First-principles data

Mg3CTe in Pm-3m, cubic (biaxial ε_∥ = +2.4%, (001) plane) was studied in DFT (r2SCAN), where its calculated min. direct gap equals 1.023 eV.
Within HSE06@PBE, Cd2InGa3O8 in R-3m (+2.4% biaxial strain in the (0001) plane) is found to have a calculated min. direct gap of 2.865 eV.
Within HSEsol, Al2O3 in C2/m, monoclinic (same cell size and shape as Ga2O3) is found to have a calculated min. direct gap of 5.235 eV. Experimentally, unstrained Al2O3 (α (sapphire), R-3c) has a band gap of 8.8 eV.
KAgPdBr4 in Pmmm, orthorhombic was studied in PBE0@PBE, where its calculated min. direct gap equals 3.036 eV.